Simulation summary

Q: What does DFT-HSE06 give for a Mg–Ga defect pair (Mg_Al–Ga_Al) in theta-Al2O3 (charge 0, spin 1/2, on the Al site with 4 O at a mean 1.77 Å and the Al site with 6 O at a mean 1.93 Å, about C1 symmetry, nucleus: O with 3 Al at 1.77 to 1.87 Å, 2.65 Å from the atom with the most spin) (remark: HSE06, which gave the structure, may spread the hole too far)?
A: The ¹⁷O isotropic hyperfine coupling constant is -9.02 MHz, the A_dip(¹⁷O) (A∥ = A_iso + 2A_dip) is -9.03 MHz, the quadrupolar coupling constant χ of oxygen-17 is 3.83 MHz, the ηQ is 0.40, the Voronoi spin population of the atom is 0.049 electrons and the integrated s spin density inside the atomic PAW sphere is 0.002 electrons.

Q: What does DFT-HSE06 give for a Pt dopant on a Hf site (Pt_Hf) in HfZrO4 (space group Pc) (polar orthorhombic phase, Hf and Zr in alternate (001) planes, charge -3, spin 1/2, about C1 symmetry, nucleus: O with 2 Zr at 2.05 to 2.19 Å and 1 Hf at 2.15 Å, 2.64 Å from the atom with the most spin) (remark: this charge is never the stable one)?
A: The ¹⁷O isotropic hyperfine coupling constant is -38.2 MHz, the A_dip(¹⁷O) (A∥ = A_iso + 2A_dip) is -14.3 MHz, the Voronoi spin population of the atom is 0.096 electrons, the integrated s spin density inside the atomic PAW sphere is 0.005 electrons and the net p-electron spin within the atom's projector augmented-wave sphere is 0.070 electrons.

Task: estimate the DFT-HSE06 result for Zn on Ga's site next to Zr on Ga's site in β-Ga2O3 (space group C2/m) (charge +1, spin 1/2, on the Ga site with 4 O at a mean 1.84 Å and the Ga site with 6 O at a mean 2.00 Å, about C1 symmetry, nucleus: O with 3 Ga at 1.87 to 2.03 Å, 2.38 Å from the atom with the most spin).
Answer: ¹⁷O isotropic hyperfine coupling constant -55.6 MHz, A_dip(¹⁷O) (A∥ = A_iso + 2A_dip) -42.8 MHz, quadrupolar coupling constant χ of oxygen-17 0.92 MHz, ηQ 0.07, Voronoi spin population of the atom 0.254 electrons and integrated s spin density inside the atomic PAW sphere 0.009 electrons

Q: What does PBEsol on HSE06 geometries give for an O–Sn defect pair (O_i–Sn_Hf) in monoclinic HfO2 (space group P21/c) (charge +1, spin 1/2, about C1 symmetry, nucleus: O with 1 O at 1.37 Å, 2 Hf at 2.16 to 2.26 Å and 1 Sn at 2.40 Å, 1.37 Å from the atom with the most spin)?
A: The ¹⁷O isotropic hyperfine coupling constant is -9.13 MHz, the A_dip(¹⁷O) (A∥ = A_iso + 2A_dip) is -28.3 MHz, the quadrupolar coupling constant χ of oxygen-17 is -14.2 MHz and the Voronoi spin population of the atom is 0.154 electrons.

Q: What does PBEsol on HSE06 geometries give for a P–B defect pair (P_Si–B_Si) in tetragonal HfSiO4 (space group I41/amd) (charge +1, spin 1/2, about Cs symmetry, nucleus: O with 1 B at 1.46 Å and 2 Hf at 2.15 to 2.20 Å, 2.5 Å from the atom with the most spin, mean of 2 alike)?
A: The ¹⁷O isotropic hyperfine coupling constant is -3.37 MHz, the A_dip(¹⁷O) (A∥ = A_iso + 2A_dip) is -16.0 MHz, the quadrupolar coupling constant χ of oxygen-17 is -2.90 MHz and the Voronoi spin population of the atom is 0.103 electrons.

Task: estimate the DD-PBE0 on HSE06 geometries result for a Si–Hf defect pair (Si_Zr–Hf_Zr) in baddeleyite (ZrO2) (charge -1, spin 1/2, about C1 symmetry, nucleus: O with 3 Zr at 2.08 to 2.14 Å, 2.84 Å from the atom with the most spin).
Answer: ¹⁷O isotropic hyperfine coupling constant -38.5 MHz, A_dip(¹⁷O) (A∥ = A_iso + 2A_dip) -3.81 MHz, quadrupolar coupling constant χ of oxygen-17 0.85 MHz and Voronoi spin population of the atom 0.046 electrons

Q: What does DFT-HSE06 give for Al on Si's site next to interstitial K in α-quartz SiO2 (space group P3221) (charge +1, spin 1/2, about C1 symmetry, nucleus: O with 2 Si at 1.61 to 1.62 Å, 2.56 Å from the atom with the most spin) (remark: HSE06, which gave the structure, may spread the hole too far)?
A: The ¹⁷O isotropic hyperfine coupling constant is -11.8 MHz, the A_dip(¹⁷O) (A∥ = A_iso + 2A_dip) is -9.35 MHz, the quadrupolar coupling constant χ of oxygen-17 is -5.06 MHz, the ηQ is 0.13, the Voronoi spin population of the atom is 0.051 electrons and the integrated s spin density inside the atomic PAW sphere is 0.002 electrons.

Q: What does DD-PBE0 on HSE06 geometries give for a Ge–F defect pair (Ge_La–F_O) in hexagonal La2O3 (charge +1, spin 1/2, on the O site with 6 La at a mean 2.73 Å, about Cs symmetry, nucleus: O with 1 Ge at 1.93 Å and 3 La at 2.50 to 2.58 Å, 1.93 Å from the atom with the most spin, mean of 2 alike) (remark: this charge is never the stable one)?
A: The ¹⁷O isotropic hyperfine coupling constant is -104 MHz, the A_dip(¹⁷O) (A∥ = A_iso + 2A_dip) is -20.5 MHz, the quadrupolar coupling constant χ of oxygen-17 is -4.60 MHz and the Voronoi spin population of the atom is 0.141 electrons.

Q: What does DD-PBE0 on HSE06 geometries give for a vacancy–Si defect pair (Vac_Y–Si_Y) in cubic Y2O3 (space group Ia-3) (charge -1, spin 1/2, on the Y site with 6 O at a mean 2.28 Å and the Y site with 6 O at a mean 2.28 Å, about C1 symmetry, nucleus: O with 2 Y at 2.19 to 2.21 Å, with the most spin) (remark: this charge is never the stable one)?
A: The ¹⁷O isotropic hyperfine coupling constant is -38.7 MHz, the A_dip(¹⁷O) (A∥ = A_iso + 2A_dip) is -130 MHz, the quadrupolar coupling constant χ of oxygen-17 is -16.1 MHz and the Voronoi spin population of the atom is 0.906 electrons.

Q: What does DFT-HSE06 give for an Y–Y defect pair (Y_Zr–Y_Zr) in zircon-type ZrSiO4 (charge -1, spin 1/2, about Cs symmetry, nucleus: O with 1 Si at 1.68 Å and 2 Y at 2.34 to 2.47 Å, with the most spin)?
A: The ¹⁷O isotropic hyperfine coupling constant is -43.1 MHz, the A_dip(¹⁷O) (A∥ = A_iso + 2A_dip) is -118 MHz, the quadrupolar coupling constant χ of oxygen-17 is -13.6 MHz, the ηQ is 0.46, the Voronoi spin population of the atom is 0.784 electrons and the integrated s spin density inside the atomic PAW sphere is 0.011 electrons.

Q: What does PBEsol on HSE06 geometries give for Ni on Ti's site in rutile TiO2 (space group P42/mnm) (charge +1, spin 1/2, about C1 symmetry, nucleus: O with 1 Ni at 1.85 Å and 2 Ti at 1.93 to 2.00 Å, 3.71 Å from the atom with the most spin) (remark: this charge is never the stable one; the ground state is unsure)?
A: The ¹⁷O isotropic hyperfine coupling constant is 1.02 MHz, the A_dip(¹⁷O) (A∥ = A_iso + 2A_dip) is 5.22 MHz, the quadrupolar coupling constant χ of oxygen-17 is -5.34 MHz and the Voronoi spin population of the atom is 0.034 electrons.